Simulation summary

| Crystal | Space group | Case | Theory | Calculated optical band gap energy [eV] | expt. |
|---|---|---|---|---|---|
| chalcopyrite AGS | I-42d | r2SCAN-optimized structure | r2SCAN with independent particles and G0W0's gap, where absorption reaches 1 per μm | 2.69 | band gap 2.7 eV (300 K, thermal gap) |